In2TiTe4 (I-4) | r²SCAN+rVV10 | rigidity modulus: 12 GPa | E: 32 GPa
trigonal GeSi4H2 (P3m1) | r²SCAN+D4 | rigidity modulus: 28 GPa | E: 65 GPa
orthorhombic CuTi3O (Cmcm) | r2SCAN | rigidity modulus: 94 GPa | E: 239 GPa
monoclinic Ta29AsN50 (Cm) | r2SCAN | rigidity modulus: 103 GPa | E: 270 GPa
La8O8NS2F (P2/m) | r2SCAN | rigidity modulus: 47 GPa | E: 124 GPa
Nb5WBi2 (P4mm) | r2SCAN | rigidity modulus: 22 GPa | E: 59 GPa
monoclinic NiMgLu2O6 (P21/c) | r²SCAN+U | rigidity modulus: 102 GPa | E: 259 GPa
trigonal Zr25Te48 (P3) | r2SCAN | rigidity modulus: 21 GPa | E: 50 GPa
Co2TcO4(OH)3 (P-3) | r²SCAN+U+rVV10 | rigidity modulus: 16 GPa | E: 39 GPa
SrZnSe2 (Pnma) | r2SCAN | rigidity modulus: 26 GPa | E: 65 GPa
tetragonal Sr2Ge4TeO12 (P4/nbm) | r2SCAN | rigidity modulus: 48 GPa | E: 127 GPa
orthorhombic NiTaB2 (Cmcm) | r2SCAN | rigidity modulus: 207 GPa | E: 507 GPa